First-principles data

Ir2Co2NiAl5 in P2/m, (110) surface, 7.9 Å film / BEEF-vdW (remark: doubtful: it includes the strain energy of another functional's geometry) / surface energy 2.6 J/m²
rhombohedral Sn3Cu2Au(11-20) in R-3, rhombohedral, 10.9 Å slab / HSEsol (remark: doubtful: it includes the strain energy of another functional's geometry) / surface energy 0.9 J/m²
orthorhombic Ni2MgCa2(100) in Immm, orthorhombic, 10.3 Å slab / WC / surface energy 1.2 J/m²
tetragonal ordered GaAs0.6Sb0.4(100) in I-4m2, tetragonal, 4.1 Å slab / MS-PBEl (remark: doubtful: it includes the strain energy of another functional's geometry) / surface energy 0.4 J/m²
hexagonal Al3AuRh2Zr3(10-10) in P-62m, hexagonal, 6.3 Å slab / r2SCAN+SOC (remark: doubtful: it includes the strain energy of another functional's geometry) / surface energy 2.1 J/m²
Sc2IrO6 in P42/mnm, (001) surface, 18.7 Å film / DFT (PBEsol) / surface energy 1.5 J/m²
tetragonal ZnLiFrPo2(100) in I-4m2, tetragonal, 4.6 Å slab / hybrid DFT (HSE06) / surface energy 0.2 J/m²
monoclinic Co2Mn3(001) in C2/c, monoclinic, 11.7 Å slab / optPBE-vdW (remark: doubtful: it includes the strain energy of another functional's geometry) / surface energy 3.1 J/m²